Computed values

[WC+SOC] K₂AuH [R-3m]: calculated VBM–CBM gap = 2.12 eV
[HISS] ScZrInGa [P4mm]: calculated VBM–CBM gap = 0.00 eV